Computed values

ordered MoSe₁.₅Te₀.₅ (Pm, No. 6), freestanding sheet, 1 layer by HSEsol (remark: doubtful: this k-mesh is coarse for a metal) -> VBM depth below vacuum 5.53 eV
ordered Si₀.₅Sn₀.₅ (Fmmm, No. 69), neutral vacancy on the Si sublattice (V_Si), 32-atom cell by HISS -> near-Fermi-level density of states (DOS, window half-width ≈ 0.4 eV) 0.113 states/eV per atom